| Formula | Space group | System | Functional | Result |
|---|---|---|---|---|
| ferric oxide | - | (100) thin film, with a thickness of about 10 Å | r²SCAN | electronic density of states near the Fermi level (within about 0.2 eV) 0.247 states/eV per atom; near-E$_{F}$ spin polarization -66.88 %; largest atomic spin magnetic moment 3.843 μB |
| Hf2Ta3 | C2/m | (001) surface, 5.8 Å film | GGA-PBEsol | electronic density of states near the Fermi level (within about 0.2 eV) 1.245 states/eV per atom |
| (101) Ni$_{5}$Sc$_{4}$Zr surface | P4/mmm, #123 | 6.1 Å slab | GGA-PBEsol | electronic density of states near the Fermi level (within about 0.2 eV) 0.829 states/eV per atom |
| Mg3PdAl3Ge2 | P-62m | (10-10) surface, 17.5 Å film | HSE | electronic density of states near the Fermi level (within about 0.2 eV) 0.227 states/eV per atom |
| Rh3Al4 | R-3m | - | WC | electronic density of states near the Fermi level (within about 0.2 eV) 0.476 states/eV per atom |
| (11-20) CoCu$_{4}$Ni surface | P3m1, #156 | 5.0 Å slab | AM05 | electronic density of states near the Fermi level (within about 0.2 eV) 0.788 states/eV per atom; near-E$_{F}$ spin polarization -54.30 %; largest atomic spin magnetic moment 1.871 μB |
| (100) Cu$_{5}$GePt$_{4}$ surface | P-1, #2 | 8.5 Å slab | LDA | electronic density of states near the Fermi level (within about 0.2 eV) 0.396 states/eV per atom |
| BaCuGa$_{2}$ | Cmcm, #63 | - | SOGGA | electronic density of states near the Fermi level (within about 0.2 eV) 0.487 states/eV per atom |
| (110) CuGa$_{5}$Ti$_{4}$ surface | P4/m, #83 | 13.1 Å slab | GGA-PBEsol | electronic density of states near the Fermi level (within about 0.2 eV) 0.806 states/eV per atom |
| NbIr | - | (101) film, about 9 Å thick, with Mn for the outermost Nb | HISS | electronic density of states near the Fermi level (within about 0.2 eV) 0.501 states/eV per atom; near-E$_{F}$ spin polarization -11.10 %; largest atomic spin magnetic moment 4.433 μB |
| (0001) Ca$_{3}$N$_{3}$W surface | P6$_{3}$/m, #176 | 7.5 Å slab | N12 | electronic density of states near the Fermi level (within about 0.2 eV) 0.428 states/eV per atom |
| Ti5Ru6Al | Immm | (001) surface, 19.3 Å film | HSE12s | electronic density of states near the Fermi level (within about 0.2 eV) 0.280 states/eV per atom |
| CaGe$_{3}$V | P6$_{3}$/mmc, #194 | - | v2-sregTM | electronic density of states near the Fermi level (within about 0.2 eV) 0.396 states/eV per atom |
| (100) Mo$_{3}$Ta$_{3}$W$_{2}$ surface | Immm, #71 | 8.0 Å slab | BEEF-vdW | electronic density of states near the Fermi level (within about 0.2 eV) 0.841 states/eV per atom |
| NbNi$_{2}$ | - | (001) thin film, film thickness ~11 Å, plane indexed on the ordered lattice, W replacing the outermost Nb atoms | r²SCAN | electronic density of states near the Fermi level (within about 0.2 eV) 0.650 states/eV per atom |
| Ag$_{2}$InY$_{3}$ | P4/mmm, #123 | - | TM | electronic density of states near the Fermi level (within about 0.2 eV) 0.739 states/eV per atom |